Computed values

HSE06 hybrid DFT run on CoI2, 2D slab, two stacked monolayers, same orientation, iodine above deeper-lying iodine (remark: doubtful: this k-mesh is coarse for a metal) finished: electron work function = 5.3 eV
DFT (PBEsol) run on MgZnCd2O4 (P-4m2), superlattice period 1 + 1 finished: bulk modulus K = 118 GPa
revPBE run on LiTi2O3 (P-3m1) (remark: doubtful: it includes the strain energy of another functional's geometry) finished: formation energy per atom = -2.4 eV per atom
DFT-LDA run on Zr2CSe MAX phase finished: formation energy per atom = -1.4 eV per atom
optB88-vdW run on SnS2, sheet, two layers, parallel, S over S finished: ionization potential = 7.0 eV
PBE0@PBE run on HfSSe, 2D slab, bilayer, parallel stacking, S over Se (remark: doubtful) finished: ionization potential = 6.6 eV
DFT (PBEsol) run on PdPtAs4 (P-1), superlattice period 1 + 1 finished: theoretical density = 8.554 g/cc, mean nearest-neighbour (NN) spacing = 2.422 Å, a-axis lattice constant = 4.693 Å, unit cell dimension b = 4.725 Å, unit cell dimension c = 6.149 Å, average distance between Pd and its 4 nearest neighbours = 2.422 Å
MACE-MPA-0+D3(BJ) (machine-learned potential) run on BiSbSeTe2, 2D slab, bilayer, 180° twist, Te on top of Te finished: interlayer binding energy of the bilayer = 0.424 J/m^2
HSE06 hybrid DFT run on ZrS2, sheet, two layers, turned 180°, S over Zr finished: calculated electronic band gap = 1.8 eV
rev-vdW-DF2 run on WS2, 2D slab, parallel-stacked bilayer, S on top of S finished: ionization potential = 5.6 eV
PET-OMat-S (machine-learned potential) run on TiGaAl2Sb4 (P-4m2) finished: formation energy per atom = 0.0 eV per atom
DFT (PBE) run on Ga2AlInP4 (P-42m), 1 + 1 superlattice finished: average volume per atom = 22 Å³ per atom
PET-OMAD-S (machine-learned potential) run on HfMoCN (P3m1), 1 + 1 superlattice finished: isotropic shear modulus μ (Hill approximation) = 150.9 GPa, Young's modulus (Voigt–Reuss–Hill average) = 381.5 GPa, maximum zone-centre phonon frequency ω_max of the modelled cell = 668.7 1/cm, Poisson's ratio from the Hill-averaged bulk and shear moduli = 0.264, polycrystalline P-wave velocity = 6.486 km s⁻¹, transverse wave speed c_T in a polycrystalline solid = 3.673 km s⁻¹
PBE+D3(BJ) run on ZrSnSe4 (P2/m) finished: average distance between Se and its 3 nearest neighbours = 2.720 Å
DFT (PBEsol) run on SnO2, 2D slab, bilayer, one layer rotated by 180°, O directly above Sn (remark: doubtful) finished: ionization potential = 8.3 eV
PET-OMAD-S (machine-learned potential) run on Ta6BSi2 (P-62m) finished: formation energy per atom = -0.6 eV per atom
PET-OMat-S (machine-learned potential) run on Co2Pt3Ni3 (Pmmm) finished: formation energy per atom = -0.1 eV per atom
LAK run on Hf3Zr3C2N2 (R32), superlattice period 1 + 1 (remark: doubtful: it includes the strain energy of another functional's geometry) finished: formation energy per atom = -1.1 eV per atom
PET-OMat-S+D3(BJ) (machine-learned potential) run on AsSI (Pnma) finished: maximum zone-centre phonon frequency ω_max of the modelled cell = 364.9 1/cm
DFT (PBE) run on HfZrCoP (P-1), 2 + 2 superlattice finished: theoretical density = 9.085 g/cc, mean nearest-neighbour (NN) spacing = 2.473 Å, a-axis lattice constant = 5.220 Å, unit cell dimension b = 7.236 Å, unit cell dimension c = 7.406 Å, average distance between Zr and its 7 nearest neighbours = 2.741 Å
r2SCAN meta-GGA run on Ag2AlInTe4 (P2221), 2 + 2 superlattice finished: theoretical density = 5.561 g/cc, mean nearest-neighbour (NN) spacing = 2.721 Å, a-axis lattice constant = 6.454 Å, unit cell dimension b = 12.48 Å, unit cell dimension c = 6.438 Å, average distance between Al and its 4 nearest neighbours = 2.642 Å
rev-vdW-DF2 run on ZrTe2, 2D slab, bilayer, 180° twist, Te on top of Te finished: electron work function = 5.1 eV
DFT (PBE) run on YNbO4 (I-4m2) finished: hole effective mass m_h* harmonically averaged over directions = 2.829 m₀
DFT-LDA run on ScGe2SbS5, sheet, two layers, parallel, S over S (remark: doubtful) finished: electron work function = 6.5 eV